reaction HCOOH* → HCO* + OH* on Ru(10-15) precovered with 0.6 cymene per nm², 1.69 nm² cell, cymene: p-cymene; rev-vdW-DF2 (remark: the search may have missed a lower arrangement of the layer); transition-state C–O bond length for the bond being broken: 1.93 Å; imaginary frequency of the transition state (magnitude, rigid slab): 263 cm⁻¹; Q_ads^TS (Bader, net): -0.69 e; ΔE_ZPE‡ for the forward reaction: -0.07 eV
reaction cyclo[C(CH3)(O)CHCHCHCHCH]* → PhMe* + O* on Mo(110); rev-vdW-DF2; transition-state C–O bond length for the bond being broken: 1.74 Å; imaginary frequency of the transition state (magnitude, rigid slab): 330 cm⁻¹; Q_ads^TS (Bader, net): -1.75 e; ΔE_ZPE‡ for the forward reaction: -0.05 eV